{"formula": "CGe2Si7 (11-20)", "sg": "R3m", "case": "thickness t = 7.5 Å", "xc": "DFT-PBEsol", "electron work function [eV]": 4.53}
{"formula": "Co2Fe4Mn3Ni (110)", "sg": "Pmmm", "case": "thickness t = 8.0 Å", "xc": "DFT-HSE06", "remark": "doubtful", "electron work function [eV]": 4.95}